Calculated properties

vacancy on the Si site near the interface of the HfO$_{2}$/SiO$_{2}$ layers on Si(001), 7.2 Å inside the Si from Si/SiO$_{2}$ interface 1 (top (001) face of Si), site with 4 bonds to Si
functional: HSE06
remark: one site in one model; a nearby site is lower; a lower state of another sort isn't counted; this method missed its lab check
vertical charge transition level above the Si VBM (charge +1 → 0): 0.43 eV
relaxation energy after the vertical transition from charge +1 to 0: 0.20 eV
ΔQ (+1/0): 6.3 amu^½ Å

interstitial O in the SiO$_{2}$/Si(111) interface region, 0.7 Å into Si, measured from interface 2, 2 Si bonds (q = 0), 2 Si bonds (q = -2)
functional: HSE06
remark: one site in one model; one charge is only metastable; its rebonding leaves an atom further out short of a bond; the defect moves or rebonds away from this site; its depth differs with its charge; this method missed its lab check; includes rebonding
vertical charge transition level above the Si VBM (charge -1 → 0): 0.58 eV
relaxation energy after the vertical transition from charge -1 to 0: 2.68 eV
ΔQ (0/-1): 18.2 amu^½ Å